First-principles data

wurtzite Al0.67Sc0.33N with B on 16.7% of the cation sites, stress-free, one quasi-random Al24Sc16B8N48 cell, uniform polarization reversal through the layered hexagonal structure by LDA → P_s along c (ΔP/2) 100.0 μC/cm²
Sc-doped wurtzite AlN with Sc on 25% of cation sites, filling adjacent (0001) planes one after another, stress-free, Al36Sc12N48 cell, uniform polarization reversal through the layered hexagonal structure by PBEsol → P_s along c (ΔP/2) 122.6 μC/cm²
wurtzite GaN containing 8.33 at.% yttrium relative to total cations, (0001) film at +3% biaxial strain, one quasi-random Ga44Y4N48 cell, uniform polarization reversal through the layered hexagonal structure by r2SCAN+rVV10 → P_s along c (ΔP/2) 115.2 μC/cm², mean anion shift relative to the cation sublattice 1.142 Å, path-averaged effective charge of an anion -3.09 e
wurtzite GaN containing 8.33 at.% scandium relative to total cations, (0001) film at +3% biaxial strain, one quasi-random Ga44Sc4N48 cell, uniform polarization reversal through the layered hexagonal structure by PBEsol → P_s along c (ΔP/2) 118.5 μC/cm²
wurtzite GaN with Gd on 16.7% of the cation sites, stress-free, one quasi-random Ga40Gd8N48 cell, uniform polarization reversal through the layered hexagonal structure by PBEsol → P_s along c (ΔP/2) 120.5 μC/cm²
polar orthorhombic (Pca21) Hf0.5Zr0.5O2, stress-free, one quasi-random Hf16Zr16O64 cell, uniform polarization reversal with the polar and spacer layers swapping roles by r2SCAN+rVV10 (remark: not checked against measurements) → P_s along c (ΔP/2) 53.8 μC/cm²
HfO2 in space group Pca2₁ (No. 29), stress-free, uniform polarization reversal through the tetragonal structure by PBEsol → P_s along c (ΔP/2) 54.4 μC/cm²
Al0.67Sc0.33N in the wurtzite structure with 2.08% of its cations and 2.08% of its nitrogen atoms removed to form compensating vacancies, stress-free, one quasi-random Al31Sc16N47 cell, uniform polarization reversal through the layered hexagonal structure by r²SCAN → P_s along c (ΔP/2) 98.3 μC/cm²
wurtzite AlN containing 50 at.% scandium relative to total cations, (0001) film at -2% biaxial strain, one quasi-random Al24Sc24N48 cell, uniform polarization reversal through the layered hexagonal structure by r2SCAN+rVV10 → P_s along c (ΔP/2) 101.8 μC/cm², mean anion shift relative to the cation sublattice 0.999 Å, path-averaged effective charge of an anion -3.04 e
wurtzite Al0.75Sc0.25N with 4.17% Mg on the cation sublattice and 4.17% O on the anion sublattice, stress-free, one quasi-random Al34Sc12Mg2N46O2 cell, uniform polarization reversal through the layered hexagonal structure by r2SCAN+rVV10 → P_s along c (ΔP/2) 114.1 μC/cm², mean anion shift relative to the cation sublattice 1.089 Å, path-averaged effective charge of an anion -2.95 e
wurtzite Al0.75Sc0.25N containing 16.7 at.% gallium relative to total cations, (0001) film at -1% biaxial strain, one quasi-random Al28Sc12Ga8N48 cell, uniform polarization reversal through the layered hexagonal structure by PBEsol → P_s along c (ΔP/2) 124.2 μC/cm²
wurtzite GaN containing 16.7 at.% scandium relative to total cations, stress-free, one quasi-random Ga40Sc8N48 cell, uniform polarization reversal through the layered hexagonal structure by PBEsol → P_s along c (ΔP/2) 126.1 μC/cm²
wurtzite Al0.75Sc0.25N with 2.08% Zn on the cation sublattice and 2.08% O on the anion sublattice, stress-free, one quasi-random Al35Sc12ZnN47O cell, uniform polarization reversal through the layered hexagonal structure by r2SCAN+rVV10 → P_s along c (ΔP/2) 117.3 μC/cm², mean anion shift relative to the cation sublattice 1.108 Å, path-averaged effective charge of an anion -2.97 e
wurtzite Al0.75Sc0.25N containing 16.7 at.% yttrium relative to total cations, (0001) film at -2% biaxial strain, one quasi-random Al28Sc12Y8N48 cell, uniform polarization reversal through the layered hexagonal structure by r2SCAN+rVV10 → P_s along c (ΔP/2) 112.9 μC/cm², mean anion shift relative to the cation sublattice 1.158 Å, path-averaged effective charge of an anion -2.95 e
wurtzite-type GaN, (0001) film at +1% biaxial strain, uniform polarization reversal through the layered hexagonal structure by r²SCAN → P_s along c (ΔP/2) 129.8 μC/cm²
wurtzite AlN with Sc on 41.7% of the cation sites, (0001) film at -3% biaxial strain, one quasi-random Al28Sc20N48 cell, uniform polarization reversal through the layered hexagonal structure by r2SCAN+rVV10 → P_s along c (ΔP/2) 123.4 μC/cm², mean anion shift relative to the cation sublattice 1.217 Å, path-averaged effective charge of an anion -2.92 e
wurtzite Al0.75Sc0.25N containing 2.08 at.% boron relative to total cations, stress-free, one quasi-random Al35Sc12BN48 cell, uniform polarization reversal through the layered hexagonal structure by r²SCAN → P_s along c (ΔP/2) 117.0 μC/cm²
wurtzite Al0.83Sc0.17N containing 2.08 at.% yttrium relative to total cations, stress-free, one quasi-random Al39Sc8YN48 cell, uniform polarization reversal through the layered hexagonal structure by r2SCAN+rVV10 → P_s along c (ΔP/2) 122.7 μC/cm², mean anion shift relative to the cation sublattice 1.138 Å, path-averaged effective charge of an anion -2.98 e
wurtzite-type ZnO, (0001) film at -3% biaxial strain, uniform polarization reversal through the layered hexagonal structure by r2SCAN+rVV10 → P_s along c (ΔP/2) 99.2 μC/cm², mean anion shift relative to the cation sublattice 1.459 Å, path-averaged effective charge of an anion -1.93 e
wurtzite Al0.83Sc0.17N with Gd on 16.7% of the cation sites, stress-free, one quasi-random Al32Sc8Gd8N48 cell, uniform polarization reversal through the layered hexagonal structure by r2SCAN+rVV10 → P_s along c (ΔP/2) 108.9 μC/cm², mean anion shift relative to the cation sublattice 1.104 Å, path-averaged effective charge of an anion -2.98 e
wurtzite Al0.75Sc0.25N containing 16.7 at.% yttrium relative to total cations, stress-free, one quasi-random Al28Sc12Y8N48 cell, uniform polarization reversal through the layered hexagonal structure by r2SCAN+rVV10 → P_s along c (ΔP/2) 100.3 μC/cm², mean anion shift relative to the cation sublattice 1.019 Å, path-averaged effective charge of an anion -3.02 e
wurtzite ZnO containing 16.7 at.% magnesium relative to total cations, (0001) film at +3% biaxial strain, one quasi-random Zn40Mg8O48 cell, uniform polarization reversal through the layered hexagonal structure by r2SCAN+rVV10 → P_s along c (ΔP/2) 69.9 μC/cm², mean anion shift relative to the cation sublattice 1.001 Å, path-averaged effective charge of an anion -2.09 e
wurtzite GaN containing 8.33 at.% boron relative to total cations, (0001) film at +2% biaxial strain, one quasi-random Ga44B4N48 cell, uniform polarization reversal through the layered hexagonal structure by r²SCAN → P_s along c (ΔP/2) 130.6 μC/cm²
wurtzite AlN with Sc on 33.3% of the cation sites, stress-free, one quasi-random Al32Sc16N48 cell, uniform polarization reversal through the layered hexagonal structure by LDA → P_s along c (ΔP/2) 108.6 μC/cm²